DFT (LDA) predicts that tI16-B2CO has a calculated E_gap of 2.92 eV.
HSE12 predicts that Al2MgS4 [P-42m] has a wavenumber of the lowest-lying optical phonon at the Brillouin zone centre (negative if imaginary) of 138.5 cm^-1.
DFT-PBEsol gives ZnBaSi3 [I4mm] a ρ(300 K) of 16.4 μΩ-cm.
DFT-r2SCAN gives VCuO3 [Cmcm] a near-Fermi-level density of states (DOS, window half-width ≈ 0.2 eV) of 0.222 states/eV per atom.
DFT-HSE06 predicts that ZnFe2MnN [P4/mmm] (+2% equibiaxial strain in (110), other strain components zero) has a near-Fermi-level density of states (DOS, window half-width ≈ 0.2 eV) of 0.268 states/eV per atom, an electron spin polarization in an energy window around E_F of -48.84 %, a maximum local spin moment of 3.592 μ_B, a strain-induced change in total energy of 7.870 meV per atom and a mean in-plane stress σ_∥ (positive = tensile) of 4.816 GPa.
DFT-r2SCAN predicts that Mg2GeSn [I4/mmm] has an E_f of -0.04 eV atom⁻¹.
DFT-HSE06 predicts that wurtzite BeO [P63mc] (strained +1.8% in shear between [0001] and [1-100]) has a calculated E_gap of 9.49 eV. Experimentally, unstrained BeO (P63mc) has a band gap of 10.6 eV.
v2-sregTM gives ReNb2ZrS8 [P3m1] (biaxial ε_∥ = +1.6%, (0001) plane) (remark: doubtful: the cells may be in different spin or electronic states, so their differences needn't come from the stated change) an electron spin polarization in an energy window around E_F of 0.99 % and a maximum local spin moment of 0.174 μ_B.
DFT-HSE06 gives Bi2S3 [R-3c] (uniaxially strained by +1.6% along [0001]) a calculated E_g^dir of 1.888 eV, a strain-induced change in total energy of 0.634 meV per atom and a σ_uniaxial (tensile > 0) of 0.464 GPa. As measured, Bi2S3 (Pnma) has a smallest direct gap of 1.7 eV (electrodeposited film).
PET-MAD-S 1.6 (machine-learned potential) predicts that VTiGe [P4/nmm] has a volume of 15.1 Å^3/atom.
DFT-r2SCAN predicts that AlInN2 [R3m] has a unit cell dimension a of 3.302 Å, a unit cell dimension c of 16.43 Å, a theoretical density of 5.455 g cm⁻³, an average nearest-neighbor distance of 1.949 Å, a smallest first-neighbour distance of indium of 2.101 Å and a longest center-to-vertex distance in the In coordination polyhedron of 2.181 Å.
DFT-HSE06 predicts that Ga2AgY3 [P4/mmm] (in the Sc3AgGa2 lattice) has a calculated E_gap of 0.00 eV.
DFT (LDA) predicts that NaCl-type MgSe (remark: doubtful: it includes the strain energy of another functional's geometry) has an E − E_WZ of -49.12 meV per atom.
DFT-r2SCAN gives Zn5Se4Te [C2/m] a theoretical density of 6.367 g cm⁻³, an average nearest-neighbor distance of 2.563 Å, a unit cell dimension a of 12.86 Å, a b of 3.798 Å, a unit cell dimension c of 9.459 Å and a lattice angle β of the conventional cell of 119.6 deg.
QSGW predicts that rhombohedral NbKO3 has a calculated E_g^dir of 5.758 eV.
GFN1-xTB (tight binding) gives CdPb4Te5 [I4/m] a volume of 30.0 Å^3/atom.
DFT-PBEsol gives AlGa3N3As [Pm] (biaxial ε_∥ = -1.2%, (001) plane) (remark: without LO-TO splitting) a highest-frequency Γ mode without LO–TO splitting of 636 cm^-1.
PET-OMAD-S (machine-learned potential) gives In3V2Nb [C2/m] a volume of 17.5 Å^3/atom.
MACE-MPA-0 (machine-learned potential) gives CoHf2 [I4/mcm] a wavenumber of the lowest-lying optical phonon at the Brillouin zone centre (negative if imaginary) of 70.66 cm^-1.
SevenNet-0 (machine-learned potential) gives HfTi5Mo2Ga4 [C2/m] a polycrystalline transverse sound velocity of 1.436 km s⁻¹ and an elastic-constant Debye temperature T_D of 191.6 K.
DFT-r2SCAN gives GeHf2C3 [P3m1] an E_f of -0.14 eV atom⁻¹.
DFT (LDA) gives Sn3S5Te [P31m] (remark: doubtful: it includes the strain energy of another functional's geometry) an E_f of -0.45 eV atom⁻¹.
DFT-r2SCAN gives SnInMn2 [P4/mmm] (remark: not the ground state) a near-Fermi-level density of states (DOS, window half-width ≈ 0.2 eV) of 0.725 states/eV per atom, an average v_F of 4.499 10⁵ m/s, an electron spin polarization in an energy window around E_F of -48.50 % and a maximum local spin moment of 4.054 μ_B.
HISS predicts that CaInAlF6 [P312] has a volume of 17.4 Å^3/atom.